Simulation summary

With r²SCAN+rVV10 with HSE06 band edges, we obtain for Pbcn CaB2O4(001) on F-43m NdPdBi(110) (remark: 4f levels left out) a valence band offset Ev(CaB2O4) − Ev(NdPdBi) of -4.57 eV and a conduction band offset Ec(CaB2O4) − Ec(NdPdBi) of 2.44 eV. Calculations on R3c BiFeO3(11-20) on Pnma SrSnO3(001) with r²SCAN+rVV10 with HSE06 band edges yield a valence band offset Ev(BiFeO3) − Ev(SrSnO3) of 0.93 eV and a conduction band offset Ec(BiFeO3) − Ec(SrSnO3) of 0.74 eV. Calculations on an AlGaAs2(112) (P-4m2) [zincblende (110)]/ZnSnAs2(110) (I-42d) heterostructure, coincidence cell 3 with r²SCAN+rVV10 with dielectric-dependent hybrid r²SCAN band edges (remark: not checked against measurements) yield a valence band offset Ev(AlGaAs2) − Ev(ZnSnAs2) of -0.48 eV and a conduction band offset Ec(AlGaAs2) − Ec(ZnSnAs2) of 0.75 eV. With r²SCAN+rVV10 with HSE06 band edges, we obtain for a BeTe(110) (F-43m)/CuInSe2(110) (I-42d) heterostructure a valence band offset Ev(BeTe) − Ev(CuInSe2) of 0.00 eV.